We ran r²SCAN on HSE06 geometries on a titanium–zirconium defect pair (Ti_Al–Zr_Al) in wurtzite AlN (#186) (charge 0, spin 1, about Cs symmetry, nucleus: Al with 4 N at 1.88 to 1.91 Å, 3.02 Å from the atom with the most spin, mean of 2 alike) (remark: the ground state is unsure) and found that its quadrupole coupling eQVzz/h of ²⁷Al is -1.91 MHz and its net spin on the atom (in its Voronoi cell) is 0.003 electrons.

We ran PBEsol on HSE06 geometries on the cobalt interstitial in sapphire (Al₂O₃) (charge 0, spin 1/2, about C1 symmetry, nucleus: Al with 5 O at 1.83 to 1.99 Å, 2.38 Å from the atom with the most spin) (remark: this charge is never the stable one) and found that its quadrupole coupling eQVzz/h of ²⁷Al is 4.92 MHz and its net spin on the atom (in its Voronoi cell) is -0.012 electrons.